| Crystal | Symmetry | System | Method | Remark | Result |
|---|---|---|---|---|---|
| m-HfO₂(-111) fluorinated to 18.3 F atoms/nm² | - | one impact of a neutral 50 eV Ne atom, θ = 0°, impact point 0.1 Å from the uppermost Hf atom, impact parameter 0.54 Å to an F at +1.8 Å and 0.10 Å to an Hf at 0 Å relative to the top, T_s = 0 K, depth positive below the highest host atom, negative above | r²SCAN molecular dynamics | one trajectory, not a mean | distance from the projectile to the nearest atom at 0.6 fs 2.77 Å; distance from the projectile to the nearest atom at 3.6 fs 2.14 Å; distance from the projectile to the nearest atom at 6.6 fs 1.53 Å; distance from the projectile to the nearest atom at 10 fs 1.14 Å; distance from the projectile to the nearest atom at 15.1 fs 1.85 Å; distance from the projectile to the nearest atom at 20.7 fs 2.02 Å |
| tetragonal SrTiO₃(001) with TiO₂ termination, initially bare, after exchange of 2.5 O/nm², each for 2 F | - | 1.21 nm² slab cell | r²SCAN+rVV10 | from a provisional projection | average ICOHP per F–Sr bond, added F bound to 2 Sr and 2 Ti -0.60 eV; mean ICOBI(F–Sr) bond order, added F bonded to 2 Sr and 2 Ti 0.06; mean ICOHP of F–Ti pairs for added F bonded to 2 Sr and 2 Ti -2.09 eV; ⟨ICOBI⟩_F–Ti bond order for added F with 2 Sr and 2 Ti neighbours 0.23 |
| α-cristobalite SiO₂(101) with 4.9 Si-H groups per nm² | - | O atom (in HO2; bonded to O, and to Si of the surface) of reacted O2 (turned into HO2 (with H from the slab, on Si)), surface coverage 0.61 nm⁻² | HSE06 ΔSCF on r²SCAN+rVV10 geometries | its lab check passed, but had no case like this; other products may be lower; less sure, as electrons probably drifted into a level that the hole pulls down | O 1s core-level binding energy (CLBE, from the surface's pre-adsorption vacuum level, aligned to one measured peak) 539.06 eV; O 1s chemical shift referenced to the substrate's own O 1s line 1.43 eV |
| wurtzite OZn | P6₃mc | silver replacing zinc complexed with sulfur replacing oxygen, lowest-energy configuration for each charge state | DD-r²SCAN | not checked against measurements | charge-state +3 relaxation volume, Fermi level pinned to the valence band edge 26.9 Å^3; relaxation volume ΔV_rel of the +3 charge state, Fermi energy at the conduction band edge 34.3 Å^3; rate of change of the formation energy with equibiaxial tensile strain in (001), charge +3, Fermi level at the top of the valence band -355 meV/%; strain derivative of the defect formation energy for uniaxial stress along [100] (tensile strain positive), charge state +3, E_F at the VBM, minimum over defect orientations -125 meV/%; maximum strain derivative of the defect formation energy over orientations, uniaxial tension along [100], charge state +3, Fermi level at the VBM -70 meV/% |
| a-InGaZnO₄ surface at a coverage of 6.9 OH/nm² | - | band of the torsion of CH3 bonded to C (2 modes per cell) at the reacting site before the step O-H* + O-SiH2(NHtBu)* → (O)2SiH2* + tBuNH2 (earlier: SiH2(NHtBu)2 binds at O-H and loses NHtBu as tBuNH2), 1.2 nm² per periodic cell | r²SCAN+rVV10 | such values missed their lab check in r2SCAN+rVV10; one small patch, and a learned potential made the glass | intensity-weighted centroid of the harmonic frequencies 311 1/cm; harmonic wavenumber ν̃ of the deuterated analogue (D instead of H) 226 1/cm |
| bare β-Ga₂O₃ (010) surface | - | Cl atom (in CH3AlCl; bonded to Al, and to Ga of the surface) of reacted AlMe2Cl (split into CH3AlCl (on Ga and O) and CH3 (on Ga)), surface coverage 0.73 nm⁻² | r²SCAN+rVV10 | the surface is metastable, as it has a lower form; other products may be lower | d_Cl-Al 2.25 Å; Cl–Ga bond length to the surface 2.36 Å; vertical distance above the highest heavy atom of the adsorbate-free surface 1.8 Å |
| the reaction Rh(cyclo[CH2CHCHCHCHCH])(MeCp)* → Rh(MeCp)* + cyclo[CH2CHCHCHCHCH]* on Rh(100) | - | - | RPBE//rev-vdW-DF2 | a bond is so stretched that an adsorbate may be little more than its pieces; the barrier may be too low, as DFT didn't follow the whole path | energy barrier for the surface reaction from the adsorbed initial state 0.55 eV |
| 4H-CSi | - | nitrogen replacing carbon complexed with nitrogen at an interstitial site, 4H polytype, charge +1, Cs symmetry, atom: the defect's N nearest to Si, with 4 Si as neighbours | r²SCAN | - | single-atom spring constant k_max along the stiffest direction with all other atoms clamped 27.0 eV/Å²; on-site force constant along the intermediate principal axis (all other atoms fixed) 19.3 eV/Å²; minimum principal value of the onsite force-constant tensor Φ_ii (all other atoms clamped) 16.8 eV/Å² |